first activated complex in the rupture of the Si–N linkage of Si(OH)<sub>3</sub>-N(SiH<sub>3</sub>)<sub>2</sub> (cluster representing silicon nitride) by H2O with the participation of NH<sub>3</sub> in the aqueous phase, 3 further explicit waters, etchant at 1 mol/L, associative path; at this point: Si-O forms and H transfer; B3LYP-D4/C-PCM; Si–N distance to the leaving group 1.758 Å; imaginary frequency magnitude 436 cm-1; interatomic distance r(Si-O) for the developing bond 1.967 Å; entering group–reaction centre–leaving group angle 86 °
an isolated pair of neutral Si and Cr atoms, lowest electronic state found, spin-unrestricted; scalar-relativistic r2SCAN; net number of unpaired electrons at 1.2 Å 4; net number of unpaired electrons at 1.3 Å 4; net number of unpaired electrons at 1.4 Å 4; net number of unpaired electrons at 1.5 Å 4
gas-phase dissociation SiH2MeCl → SiH2Me + Cl; CCSD(T)//ωB97X-D3(BJ) (remark: not checked against measurements); bond dissociation energy D_0 4.77 eV
gas-phase reaction CH3Cl → CH3 + Cl; a collision-limit estimate on ωB97M-V//PBE0-D3(BJ) with Lindemann falloff (remark: not checked against measurements); log10 of the upper-bound rate coefficient in s⁻¹ (300 °C, 100 Pa N<sub>2</sub> buffer gas) -19.2
pair of neutral Hf and Os atoms in vacuum, lowest-lying electronic state obtained; scalar-relativistic r2SCAN; highest occupied molecular orbital energy at a separation of 0.45 Å -3.20 eV; highest occupied molecular orbital energy at a separation of 0.5 Å -3.01 eV; highest occupied molecular orbital energy at a separation of 0.6 Å -2.44 eV; highest occupied molecular orbital energy at a separation of 0.7 Å -2.49 eV; highest occupied molecular orbital energy at a separation of 0.8 Å -2.59 eV; highest occupied molecular orbital energy at a separation of 0.9 Å -3.14 eV
the gas-phase reaction SiMe(NMe2)3 → SiHMe(NMe2)2 + MeN=CH2; PBE0-D3(BJ); absolute value of the TS imaginary frequency 587 cm-1; TS C-H bond distance (cleaving bond) 1.416 Å; TS Si-N bond distance (cleaving bond) 2.239 Å; r‡(Si···H), forming 1.666 Å
gas-phase silylation Ru(C2H5)Cp(CO)2 + Si2H6 → Ru(SiH3)Cp(CO)2 + SiH3CH2CH3; ωB97M-V//ωB97X-D3(BJ) (remark: not checked against measurements); 298 K reaction enthalpy -124.4 kJ mol⁻¹; reaction Gibbs free energy (T = 100 °C, p = 1 bar) -127.8 kJ mol⁻¹; reaction Gibbs free energy (T = 200 °C, p = 1 bar) -128.6 kJ mol⁻¹; reaction Gibbs free energy (T = 300 °C, p = 1 bar) -129.4 kJ mol⁻¹; reaction Gibbs free energy (T = 400 °C, p = 1 bar) -130.2 kJ mol⁻¹
Li<sub>2</sub>AgIn (F-43m), single-crystalline, specularity parameter p = 0, average over crystal orientations; RPBE + a Boltzmann size-effect model (remark: not checked against measurements; its bulk resistivity comes from a calculation that missed its lab check); film resistivity ρ at t = 5 nm, T = 295 K 19.3 μΩ·cm; film resistivity ρ at t = 10 nm, T = 295 K 14.6 μΩ·cm; film resistivity ρ at t = 20 nm, T = 295 K 12.1 μΩ·cm; film resistivity ρ at t = 50 nm, T = 295 K 10.6 μΩ·cm
hydroxylated α-Al<sub>2</sub>O<sub>3</sub>(0001) (15.3 bridging OH/nm²), band of the bend of OH bonded to two Al (mixed with the bend of OH bonded to two Al and Mo; the 2nd highest in wavenumber of 4 such; 2 modes per cell) at the reacting site after the step O-H* + MoOCl4 → O-MoOCl3* + HCl, 1.4 nm² surface cell; PBEsol (remark: not checked against measurements; the product may have lower forms); integrated IR absorption intensity per cell, polarised along the surface normal 27 km/mol
gas-phase dissociative attachment (e + (SiH<sub>3</sub>)<sub>2</sub>O → SiH<sub>3</sub>O⁻ + SiH<sub>3</sub>); CCSD(T)//ωB97X-D3(BJ) (remark: not checked against measurements); thermodynamic threshold energy at 0 K 2.27 eV
interstitial O in a-InGaZnO<sub>4</sub> cooled at a rate of 270 K ps⁻¹, at a site where it rests at charge 0 as a peroxide ion, with O bonded to In at 2.16 Å, In at 2.19 Å, Zn at 2.37 Å, and O bonded to Zn at 1.96 Å, Zn at 2.06 Å; HISS (remark: a learned potential made the glass; not checked against measurements, and a related check on crystals missed; a single hole may be bound too weakly; one site in one model; a lower form of another sort isn't counted); effective electron correlation energy (U) -1.23 eV
aqueous [RuO4(OH)]⁻, distorted trigonal bipyramidal, singlet; ωB97M-V/SMD//B3LYP-D4 with no outer waters; lowest Wiberg bond index (WBI) among the ruthenium–oxo bonds 1.27; largest Wiberg bond order between Ru and an oxo ligand 1.30; WBO(Ru–OH) 0.26
baddeleyite-type HfO<sub>2</sub>, sodium replacing hafnium, total magnetic moment 3 μB for q = +2 and 2 μB for q = +1; DD-r2SCAN (remark: the spin is unsure; the same atoms are lower as another defect; from an extrapolated curve; such values missed their lab check); Franck–Condon relaxation energy in charge state +2 after a vertical transition from charge state +1 1.16 eV; Huang–Rhys factor for lattice relaxation after the charge-state change +1 → +2, evaluated in charge state +2 38
IrO2 (P42/mnm); r2SCAN + Boltzmann transport with electron-phonon scattering (remark: this method missed its lab check); a-axis phonon-limited resistivity at 295 K 7.18 μΩ·cm; ρ<sub>c</sub>(295 K), phonon-limited 11.9 μΩ·cm; phonon-limited resistivity 3/Tr(σ) at 295 K 8.27 μΩ·cm; carrier mean free path of the electrons at 295 K, as the ρλ product over the electron-phonon resistivity 14.3 nm
amorphous SiO2 with 4.1 OH per nm², O atom (in a molecule with no bond to the surface; bonded to C; accepting 2 H bonds from O) of intact adsorbed benzaldehyde, coverage 0.69 per nm²; r2SCAN+rVV10 (remark: one small patch, and a learned potential made the glass; the surface is metastable, as it has a lower form; at best metastable, as a reacted form is lower); d_O-C 1.23 Å; shortest H···acceptor distance among hydrogen bonds accepted from O 1.70 Å; z − z(top heavy atom of the adsorbate-free surface) -0.1 Å
substrate-free ZrO<sub>2</sub> film 3 cation layers thick, cut parallel to the (110) plane of the tetragonal P42/nmc crystal, hkl relative to a 3.6 Å × 3.6 Å × 5.2 Å cell, unpassivated; PBEsol on r2SCAN+rVV10 geometries (remark: not checked against measurements; the film left that phase as it relaxed, and what it became depends on the search); slab energy in excess of the bulk crystal divided by the total area of both surfaces 1.311 J/m²; energy with respect to the bulk monoclinic (P21/c) phase 800.2 meV per cation; absolute vacuum-level difference between the two surfaces 0.02 eV
gas-phase reaction H2O + Si(OCH3)(OSiH3)3 → Si(OH)(OSiH3)3 + CH3OH, second reactant: a molecular model of a methoxy group; surface modeled: silica; r2SCAN-D4//ωB97X-D3(BJ) (remark: not checked against measurements); enthalpic barrier at 298 K from infinitely separated reactants along the singlet reaction path 259.6 kJ mol⁻¹
threefold-coordinated N with a dangling bond (bonded to three Ga) near SiO2/GaN interfaces on polar GaN faces, 1.0 Å into the GaN from interface 2, the N face, (000-1), of GaN against SiO2, total charge 0, reaction: N• + H2 → N-H + H; r2SCAN+rVV10 (remark: one path at one site in one model; not checked against measurements); apparent activation energy relative to the separated neutral dangling bond and gas-phase H<sub>2</sub> 0.98 eV; reaction energy for infinitely separated reactants and products 0.03 eV
wurtzite-structure Ga<sub>0.75</sub>Sc<sub>0.25</sub>N with 16.7% of its cation sites occupied by Lu, fully relaxed, single Ga<sub>28</sub>Sc<sub>12</sub>Lu<sub>8</sub>N<sub>48</sub> SQS; PBEsol (remark: not checked against measurements); c-axis longitudinal speed of sound under open-circuit conditions 5.87 km s⁻¹
reaction TiCpCl3* + H* → TiCpCl2* + HCl* on Si-terminated C54-TiSi2(111); harmonic transition-state theory on rev-vdW-DF2 (remark: this method missed its lab check on barriers; only an estimate, as no saddle converged); log10(k<sub>f</sub>/s⁻¹) at 200 °C, per site at unit coverages 2.4; log10(k<sub>f</sub>/s⁻¹) at 300 °C, per site at unit coverages 4.1; log10(k<sub>f</sub>/s⁻¹) at 400 °C, per site at unit coverages 5.3; common logarithm of the rate constant of the back reaction in s⁻¹ per site, at 300 °C and unit coverages 9.6
germanium dangling bond back-bonded to three germanium atoms near the interface of GeO<sub>2</sub> with Ge(001), 0.9 Å into the Ge from interface 1, total charge +1, reaction: Ge-H + H in a bond of the channel → bare Ge + H2; r2SCAN (remark: one path at one site in one model; an end point may not be fully relaxed; more than one step, with one saddle converged; the path dips below its end; the reactants have a lower arrangement; a lower spin state wasn't relaxed; only H's modes are counted; not checked against measurements); zero-point energy of the transition state minus that of the reactant state, with hydrogen -0.057 eV; ΔZPE of the forward barrier for D -0.040 eV; change in reverse barrier height due to zero-point energy, H case -0.054 eV; ΔZPE of the reverse barrier with deuterium -0.038 eV; zero-point vibrational energy (ZPVE) correction to the energy of reaction, with H -0.003 eV; ZPE correction to the reaction energy (D) -0.002 eV
gas-phase dissociation P(OMe)2 → P(OMe) + OCH3; ωB97M-V//ωB97X-D3(BJ) (remark: not checked against measurements); bond dissociation energy D_0 3.62 eV
gas-phase reaction HfBr4 + NH3 → HfBr3(NH2) + HBr; ωB97M-V//PBE0-D3(BJ) (remark: not checked against measurements); ΔH_298K for the reaction 69.6 kJ mol⁻¹; reaction Gibbs energy, Δ<sub>r</sub>G, at T = 298 K and p = 1 bar 59 kJ mol⁻¹; reaction Gibbs energy, Δ<sub>r</sub>G, at T = 500 K and p = 1 bar 51 kJ mol⁻¹; reaction Gibbs energy, Δ<sub>r</sub>G, at T = 700 K and p = 1 bar 42 kJ mol⁻¹
substitutional Mo on the Ti site in amorphous TiSi, averaged over sites; RPBE on r2SCAN geometries (remark: not checked against measurements; a learned potential made the glass; sites were chosen for an easy hop of the host's atom); vacancy binding energy, E<sub>b</sub>, with a neighbouring Ti vacancy (positive if attractive) -0.07 eV; energy barrier for hopping into an adjacent Ti vacancy 1.05 eV; relative activation energy for vacancy hopping vs Ti (barrier difference less binding) 0.36 eV
the gas-phase reaction TiCp2Me2 + HF → TiCp2MeF + CH4; ωB97M(2)//PBE0-D3(BJ) (remark: not checked against measurements); ΔH_298K for the reaction -194.8 kJ mol⁻¹
tetragonal PbTiO<sub>3</sub>(001) film (space group P4mm) between two short-circuited SrO-terminated SrRuO<sub>3</sub>(001) electrodes, 17 cation layers, TiO<sub>2</sub>-terminated, -2% biaxial strain, cubic perovskite SrRuO<sub>3</sub> strained to match the film, abrupt interfaces, single domain; PBEsol on r2SCAN+rVV10 geometries (remark: not checked against measurements; sensitive to spin; carriers spilled into the film in r2SCAN+rVV10, so barriers and fields reflect a pinned band edge, not the interface); through-thickness electric field in the film (positive along P, negative against it) -5.7 MV/cm
amorphous Al2O3 on amorphous In3GaZn2O8, O vacancy with added 2 H (charge +4; 5.7 Å into the amorphous In3GaZn2O8 from the interface; nearest its centre are O at 1.4 Å, In at 1.8 Å and In at 2.1 Å) in a stack; PBEsol on HSE06 geometries (remark: atoms' shifts narrowly missed their lab check; one small model of the interface; includes a wider rearrangement of the stack; the passivant doesn't stay bonded at the defect; the defect has rebonded away from its first site); initial-state O 1s binding energy shift due to the defect, for a single atom 1.4 Å from the defect centre 1.90 eV; initial-state In 3d binding energy shift due to the defect, for a single atom 1.8 Å from the defect centre 1.08 eV; initial-state In 3d binding energy shift due to the defect, for a single atom 2.1 Å from the defect centre 1.22 eV; initial-state O 1s binding energy shift due to the defect, for a single atom 2.6 Å from the defect centre 1.05 eV; defect-induced O 1s XPS binding energy shift in the initial-state approximation for the one atom of the lower-valued of 2 types located 3.0 Å from the center of the defect 0.88 eV; initial-state O 1s core-level shift (CLS) in binding energy due to the defect for a single atom at 3.0 Å from its centre (higher in value of 2 inequivalent sites there) 2.38 eV
H-capped Si(111) with H bonded 1:1 to the top-layer Si atoms, F atom (bonded to Si of the surface; one of 2 alike) of reacted ClF3 (split into ClF (with no bond to the surface) and 2 × F (on Si)), θ = 0.87 nm⁻²; r2SCAN+rVV10 (remark: other products may be lower); bond length between adsorbate F and surface Si 1.61 Å; z − z(top heavy atom of the adsorbate-free surface) 1.6 Å
AlN with an amorphous structure, one He atom, at rest in the lowest-energy site of one cell, centered 2.1 Å from the nearest atom of the pristine glass, shortest contact He–Al 2.53 Å; r2SCAN+rVV10 (remark: a learned potential made the glass; bonds of the glass change); harmonic wavenumber ν̃ of the highest-frequency guest mode in a rigid glass matrix 390 cm-1; 2nd highest harmonic vibrational wavenumber of the guest in the rigid glass 310 cm-1; 3rd highest harmonic frequency from the guest-only partial Hessian 240 cm-1
Ti<sub>5</sub>Si<sub>3</sub> (P6<sub>3</sub>/mcm), ruthenium replacing titanium, energetically preferred site among the inequivalent ones; RPBE on r2SCAN geometries (remark: not checked against measurements); heat of solution of ruthenium (references: bulk Ru and bulk Ti) -0.02 eV
Nb substituting for one Si atom in the top layer of the Ni/Si-terminated NiSi(111) surface, crystal axes b, a, c in order of increasing length; rev-vdW-DF2 (remark: this method missed its lab check on pure metals); energy to replace one silicon atom with niobium using the elemental solids as reservoirs 1.32 eV; segregation energy relative to the equivalent site 4.9 Å below the surface (negative if this site is favored) -0.34 eV
amorphous mixed oxide of indium, gallium and zinc in the atomic proportions 3:2:1, O atom (bonded to 2 In and 1 Zn at 1.90 to 2.08 Å), melt-quench model no. 1, without defects; LAK on r2SCAN geometries (remark: such values missed their lab check; a learned potential made the glass); C_Q (e²qQ/h) of ¹⁷O 4.21 MHz